First-principles data

Au4Ag2Cd2Sn (C2/m); r²SCAN; mean distance from Cd to its 11 nearest neighbours: 2.950 Å; mean distance from Sn to its 11 nearest neighbours: 3.031 Å